First-principles data

| Compound | Space group | Case | Method | Remark | Result |
|---|---|---|---|---|---|
| orthorhombic W3NbCN3 | Pmm2, No. 25 | - | r2SCAN+SOC | - | volume 10.4 A^3/atom |
| monoclinic AlCdSiN3 | P2_1, No. 4 | - | SevenNet-0 (machine-learned potential) | without LO-TO splitting | highest Γ-point phonon frequency 851 1/cm |
| cubic AlGa3Sb4 | P-43m, No. 215 | at 8 GPa | WC | - | volume 25.6 A^3/atom |
| orthorhombic HfTiCrN3 | Imm2, No. 44 | - | DFT (LDA) | - | calculated E_gap 0.00 eV |
| Ba2TlO3Br | P4/nmm | - | DFT-HSE06 | - | calculated E_gap 1.02 eV |
| monoclinic V2S5 | P2_1/m, No. 11 | +1% biaxial strain in the (001) plane | DFT (LDA) | - | volume 18.8 A^3/atom |
| triclinic Mg3CaP2N6 | P1, No. 1 | - | HLE17 | - | hole effective mass (harmonic mean over directions) 1.478 m_e |
| rhombohedral HfBi2SrO6 | R3, No. 146 | - | DFT-PBEsol | without LO-TO splitting | highest Γ-point phonon frequency 614 1/cm |
| ScKTe2 | R3m | - | DFT-HSE06 | - | density 3.932 g/cm^3; ⟨dNN⟩ 3.050 Å; lattice parameter along the a axis 4.307 Å; length of lattice vector c 26.75 Å; mean distance between the potassium site and the 5 closest atoms 3.528 Å |
| orthorhombic Al6Fe3Ti2Hf | Imm2, No. 44 | - | DFT-PBEsol | - | volume 13.6 A^3/atom |
| tetragonal Bi2MgSrNa2 | P-4m2, No. 115 | - | AM05 | - | min. optical phonon freq. at Γ (imag. as negative) 36.52 1/cm |
| tetragonal SnPt6Nb | P4/mmm, No. 123 | - | HSEsol+SOC | - | mean density of states in a window of roughly ±0.2 eV centred on EF 0.484 states/eV per atom |
| rhombohedral TlBiSe3 | R3m, No. 160 | - | r2SCAN+rVV10 | - | average electron effective mass 0.23 m_e |
| KLi2SbSe4 | I-42m | - | r2SCAN+D3(BJ) | - | E_f -0.96 eV atom⁻¹ |
| cubic TiK2TeO6 | Fm-3m, No. 225 | on the lattice of K2HfTeO6 | DFT-r2SCAN | doubtful: two programs disagree under PBEsol | min. optical phonon freq. at Γ (imag. as negative) 40.76 1/cm |
| Ba4As2BrI | R-3m | - | DFT-r2SCAN | - | E_f -1.88 eV atom⁻¹ |